Formula & Space group & System & Functional & Remark & Result \\
\hline
bixbyite In$_{2}$O$_{3}$ & Ia$\bar{3}$ & indium-site rhenium ($\mathrm{Re_{In}}$), most stable geometry for each charge state & DFT (r2SCAN) & the supercell may bias an open shell's anisotropy; not checked against measurements & strain derivative of the defect formation energy, dE_f/dε, for biaxial tension in the (001) plane, q = +1, E$_{F}$ at the VBM 40 meV/%; strain sensitivity of the defect formation energy under [110] uniaxial tensile stress, signed minimum over orientations (q = +1, Fermi level at VBM) 12 meV/%; maximum strain derivative of the defect formation energy over orientations, uniaxial tension along [110], charge state +1, Fermi level at the VBM 15 meV/% \\
monoclinic ZrO2 & P21/c & N on O's site, in its lowest form at each charge & DFT (r2SCAN) & the supercell may bias an open shell's anisotropy; not checked against measurements & strain derivative of the defect formation energy, dE_f/dε, for biaxial tension in the (001) plane, q = +2, E$_{F}$ at the VBM -17 meV/%; formation energy strain slope, uniaxial tension ∥ [100], q = +2, E$_{F}$ − E$_{VBM}$ = 0 11 meV/% \\
sinoite (Si$_{2}$N$_{2}$O) & - & fluorine–vacancy defect pair ($\mathrm{F_{O}}$–$\mathrm{V_{N}}$), most stable geometry for each charge state & DFT (r2SCAN) & the supercell may bias an open shell's anisotropy; not checked against measurements & strain derivative of the defect formation energy, dE_f/dε, for biaxial tension in the (001) plane, q = -1, E$_{F}$ at the VBM -17 meV/%; formation energy strain slope, uniaxial tension ∥ [100], q = -1, E$_{F}$ − E$_{VBM}$ = 0 39 meV/% \\
α-Al$_{2}$O$_{3}$ & R$\bar{3}$c & aluminum-site zinc ($\mathrm{Zn_{Al}}$), most stable geometry for each charge state & hybrid DFT (HSE06) & the supercell may bias an open shell's anisotropy; not checked against measurements & biaxial strain coefficient of the formation energy, (001) plane, tensile strain positive, charge state q = 0 -121 meV/%; rate of change of the formation energy with uniaxial-stress tensile strain along [100], q = 0, lowest value over orientations -59 meV/%; rate of change of the formation energy with uniaxial-stress tensile strain along [100], q = 0, highest value over orientations -27 meV/% \\
beta-Ga$_{2}$O$_{3}$ & C2/m & nitrogen–silicon defect pair ($\mathrm{N_{O}}$–$\mathrm{Si_{Ga}}$), most stable geometry for each charge state & DFT (r2SCAN) & the pair may not be bound; the supercell may bias an open shell's anisotropy; not checked against measurements & strain derivative of the defect formation energy, dE_f/dε, for biaxial tension in the (001) plane, q = +1, E$_{F}$ at the VBM 1 meV/%; formation energy strain slope, uniaxial tension ∥ [100], q = +1, E$_{F}$ − E$_{VBM}$ = 0 -4 meV/% \\
InGaZnO$_{4}$ (indium gallium zinc oxide) & P2/m & nitrogen–fluorine defect pair ($\mathrm{N_{O}}$–$\mathrm{F_{i}}$), no cation disorder, lowest-energy defect geometry at each charge & DD-r2SCAN & the pair may not be bound; the supercell may bias an open shell's anisotropy; not checked against measurements & strain derivative of the defect formation energy, dE_f/dε, for biaxial tension in the (001) plane, q = -1, E$_{F}$ at the VBM -198 meV/%; formation energy strain slope, uniaxial tension ∥ [100], q = -1, E$_{F}$ − E$_{VBM}$ = 0 -34 meV/% \\
cubic Y$_{2}$O$_{3}$ & Ia$\bar{3}$ & vacancy–vacancy defect pair ($\mathrm{V_{O}}$–$\mathrm{V_{O}}$), most stable geometry for each charge state & DFT (r2SCAN) & the supercell may bias an open shell's anisotropy; not checked against measurements & biaxial strain coefficient of the defect formation energy ((001) plane, tensile positive), lowest value over all orientations, charge state +1, Fermi energy at the valence-band edge -29 meV/%; maximum dE_f/dε over defect orientations for biaxial tensile strain in the (001) plane, q = +1, E$_{F}$ at the VBM 3 meV/%; strain sensitivity of the defect formation energy under [110] uniaxial tensile stress, signed minimum over orientations (q = +1, Fermi level at VBM) -20 meV/%; maximum strain derivative of the defect formation energy over orientations, uniaxial tension along [110], charge state +1, Fermi level at the VBM 22 meV/% \\
low quartz (SiO$_{2}$) & - & nitrogen–fluorine defect pair ($\mathrm{N_{O}}$–$\mathrm{F_{i}}$), most stable geometry for each charge state & DFT (r2SCAN) & the supercell may bias an open shell's anisotropy; not checked against measurements & strain derivative of the defect formation energy, dE_f/dε, for biaxial tension in the (001) plane, q = +1, E$_{F}$ at the VBM -34 meV/%; strain sensitivity of the defect formation energy under [100] uniaxial tensile stress, signed minimum over orientations (q = +1, Fermi level at VBM) -22 meV/%; maximum strain derivative of the defect formation energy over orientations, uniaxial tension along [100], charge state +1, Fermi level at the VBM -3 meV/% \\
Cu$_{2}$O (copper oxide) & Pn$\bar{3}$m & oxygen-site nitrogen ($\mathrm{N_{O}}$), most stable geometry for each charge state & hybrid DFT (HSE06) & the supercell may bias an open shell's anisotropy; not checked against measurements & lowest (most negative or least positive) strain derivative of the formation energy among defect orientations, (001) biaxial tension, q = 0 -26 meV/%; upper bound over defect orientations of the formation energy change per unit tensile biaxial strain in the (001) plane, defect charge 0 21 meV/%; rate of change of the formation energy with uniaxial-stress tensile strain along [110], q = 0, lowest value over orientations -9 meV/%; rate of change of the formation energy with uniaxial-stress tensile strain along [110], q = 0, highest value over orientations 10 meV/% \\
ferroelectric orthorhombic HfO$_{2}$ & - & oxygen-site carbon ($\mathrm{C_{O}}$), most stable geometry for each charge state & DFT (r2SCAN) & the supercell may bias an open shell's anisotropy; not checked against measurements & strain derivative of the defect formation energy, dE_f/dε, for biaxial tension in the (001) plane, q = -1, E$_{F}$ at the VBM -160 meV/%; formation energy strain slope, uniaxial tension ∥ [100], q = -1, E$_{F}$ − E$_{VBM}$ = 0 -40 meV/% \\
rutile GeO$_{2}$ & - & oxygen-site nitrogen ($\mathrm{N_{O}}$), most stable geometry for each charge state & DFT (r2SCAN) & the supercell may bias an open shell's anisotropy; not checked against measurements & biaxial strain coefficient of the formation energy, (001) plane, tensile strain positive, charge state q = 0 -34 meV/%; strain derivative of the defect formation energy under uniaxial tension along [100], charge state 0 -9 meV/% \\
HfZrO4 & Pc & Cu on Hf's site, an ordered alloy, in its lowest form at each charge & DFT (r2SCAN) & the supercell may bias an open shell's anisotropy; not checked against measurements & strain derivative of the defect formation energy, dE_f/dε, for biaxial tension in the (001) plane, q = -1, E$_{F}$ at the VBM 36 meV/%; formation energy strain slope, uniaxial tension ∥ [100], q = -1, E$_{F}$ − E$_{VBM}$ = 0 18 meV/% \\
β-Si3N4 & P63/m & interstitial Ta, in its lowest form at each charge & DFT (r2SCAN) & the supercell may bias an open shell's anisotropy; not checked against measurements & strain derivative of the defect formation energy, dE_f/dε, for biaxial tension in the (001) plane, q = +2, E$_{F}$ at the VBM -126 meV/%; formation energy strain slope, uniaxial tension ∥ [100], q = +2, E$_{F}$ − E$_{VBM}$ = 0 -37 meV/% \\
hexagonal La$_{2}$O$_{3}$ & - & oxygen-site carbon ($\mathrm{C_{O}}$), most stable geometry for each charge state & hybrid DFT (HSE06) & the supercell may bias an open shell's anisotropy; not checked against measurements & strain derivative of the defect formation energy, dE_f/dε, for biaxial tension in the (001) plane, q = -1, E$_{F}$ at the VBM -54 meV/%; formation energy strain slope, uniaxial tension ∥ [100], q = -1, E$_{F}$ − E$_{VBM}$ = 0 -9 meV/% \\
HfSiO$_{4}$ & I4$_{1}$/amd & silicon-site boron ($\mathrm{B_{Si}}$), most stable geometry for each charge state & DD-r2SCAN & the supercell may bias an open shell's anisotropy; not checked against measurements & biaxial strain coefficient of the formation energy, (001) plane, tensile strain positive, charge state q = 0 47 meV/%; rate of change of the formation energy with uniaxial-stress tensile strain along [100], q = 0, lowest value over orientations -16 meV/%; rate of change of the formation energy with uniaxial-stress tensile strain along [100], q = 0, highest value over orientations 62 meV/% \\
rock-salt MgO & - & magnesium-site chromium ($\mathrm{Cr_{Mg}}$), most stable geometry for each charge state & hybrid DFT (HSE06) & the supercell may bias an open shell's anisotropy; not checked against measurements & lowest (most negative or least positive) strain derivative of the formation energy among defect orientations, (001) biaxial tension, q = 0 -79 meV/%; upper bound over defect orientations of the formation energy change per unit tensile biaxial strain in the (001) plane, defect charge 0 32 meV/%; rate of change of the formation energy with uniaxial-stress tensile strain along [110], q = 0, lowest value over orientations -38 meV/%; rate of change of the formation energy with uniaxial-stress tensile strain along [110], q = 0, highest value over orientations 15 meV/% \\
cubic Sc$_{2}$O$_{3}$ & Ia$\bar{3}$ & vacancy–vacancy defect pair ($\mathrm{V_{O}}$–$\mathrm{V_{O}}$), most stable geometry for each charge state & DFT (r2SCAN) & the supercell may bias an open shell's anisotropy; not checked against measurements & biaxial strain coefficient of the defect formation energy ((001) plane, tensile positive), lowest value over all orientations, charge state -1, Fermi energy at the valence-band edge -36 meV/%; maximum dE_f/dε over defect orientations for biaxial tensile strain in the (001) plane, q = -1, E$_{F}$ at the VBM -1 meV/%; strain sensitivity of the defect formation energy under [110] uniaxial tensile stress, signed minimum over orientations (q = -1, Fermi level at VBM) -37 meV/%; maximum strain derivative of the defect formation energy over orientations, uniaxial tension along [110], charge state -1, Fermi level at the VBM 16 meV/% \\
zinc-blende InP & F-43m & O on P's site next to P on In's site, in its lowest form at each charge & hybrid DFT (HSE06) & - & strain derivative of the defect formation energy, dE_f/dε, for biaxial tension in the (001) plane, q = +3, E$_{F}$ at the VBM -17 meV/%; strain sensitivity of the defect formation energy under [110] uniaxial tensile stress, signed minimum over orientations (q = +3, Fermi level at VBM) -32 meV/%; maximum strain derivative of the defect formation energy over orientations, uniaxial tension along [110], charge state +3, Fermi level at the VBM 15 meV/% \\
rutile SnO$_{2}$ & P4$_{2}$/mnm & nitrogen–nitrogen defect pair ($\mathrm{N_{O}}$–$\mathrm{N_{O}}$), most stable geometry for each charge state & DD-r2SCAN & the supercell may bias an open shell's anisotropy; not checked against measurements & strain derivative of the defect formation energy, dE_f/dε, for biaxial tension in the (001) plane, q = -1, E$_{F}$ at the VBM -102 meV/%; strain sensitivity of the defect formation energy under [100] uniaxial tensile stress, signed minimum over orientations (q = -1, Fermi level at VBM) -31 meV/%; maximum strain derivative of the defect formation energy over orientations, uniaxial tension along [100], charge state -1, Fermi level at the VBM -10 meV/% \\
ZrSiO$_{4}$ & I4$_{1}$/amd & silicon monovacancy ($\mathrm{V_{Si}}$), most stable geometry for each charge state & HSEsol & a doubtful state; the supercell may bias an open shell's anisotropy; not checked against measurements & strain derivative of the defect formation energy, dE_f/dε, for biaxial tension in the (001) plane, q = -1, E$_{F}$ at the VBM -105 meV/%; strain sensitivity of the defect formation energy under [100] uniaxial tensile stress, signed minimum over orientations (q = -1, Fermi level at VBM) -58 meV/%; maximum strain derivative of the defect formation energy over orientations, uniaxial tension along [100], charge state -1, Fermi level at the VBM -41 meV/% \\